monoclinic Th2TlC2Te2 [C2/m]; r2SCAN; volume per atom 26 Å³/atom